DFT results

tetragonal OsTa$_{3}$ (P4/mmm) by PBEsol => shear modulus 113 GPa, Young's modulus 295 GPa
Hf4Al3SiC7 (P3m1) by r²SCAN => shear modulus 175 GPa, Young's modulus 411 GPa